According to HSE06, In substituting for Ga in Ba3Ga2Al3 (P63/mmc) (1 in 8) has a mean density of states in a window of roughly ±0.4 eV centred on EF of 0.341 states/eV per atom.

At the OFR2 level, carbon incorporated on the boron sublattice in FeNiB (Pnma) (1 of 8 replaced) shows a mean density of states in a window of roughly ±0.4 eV centred on EF of 0.550 states/eV per atom, a spin polarisation in the vicinity of the Fermi level of -45.43 %, a total spin magnetic moment of the cell of 20.42 μB and a maximum local spin moment of 2.427 μB.